With HSE06, we obtain for monoclinic Rb3DyCl6 in P21/c, #14 (remark: 4f levels left out) a theoretical lowest direct bandgap of 6.86 eV.